The (100) surface of Ag2CdGeTe2Se2 in C2 (ending in half a plane of Ag over Te, from the bulk band edges) was studied in HSE06, where its ionisation energy equals 5.21 eV.
a (100)-oriented MgCo2S4 surface in Fd-3m, cubic (terminated by half a layer of Mg over 2 S, from the bulk band edges) was studied in HSE06, where its ionisation energy equals 6.80 eV.
The (10-10) surface of YAg3Te3 in R-3 (ending in half a plane of YAg3Te3 over YAg3Te3, from the bulk band edges) was studied in r2SCAN+rVV10, where its ionisation energy equals 4.90 eV.
The (110) surface of MgHg3Te4 in P-43m (ending in MgHgTe2 over Hg2Te2, from the bulk band edges) was studied in r2SCAN+rVV10, where its ionisation energy equals 5.26 eV.